Simulation summary

| Compound | Space group | Functional | Remark | Formation energy [eV per atom] |
|---|---|---|---|---|
| Nb5C2N3 | R-3m | PET-OMAD-S (machine-learned potential) | - | -0.99 |
| Cl3CuLi2 | P-3m1 | DFT (PBEsol) | - | -1.34 |
| Ga6Mn | Cmcm | AM05 | doubtful: it includes the strain energy of another functional's geometry | -0.09 |
| ordered Sn0.5Ge0.5 | P6_3/mmc | DFT (PBEsol) | doubtful: it relaxed to a cell whose proportions differ from the given one's by over 8% | 0.14 |